Calculated properties

At the r2SCAN+SOC level, ZnSr2Ba in I4/mmm shows an E_form of -0.09 eV atom⁻¹.
At the GGA-PBEsol level, RbCl3 in R-3m (remark: without LO-TO splitting) shows a highest Γ-point phonon frequency of 273 1/cm.
At the r²SCAN level, KRbNaSb in F-43m shows a CBM effective mass of 0.11 m0.
According to r²SCAN, In2ZnGeN4 in I-42m has a calculated energy band gap of 0.77 eV.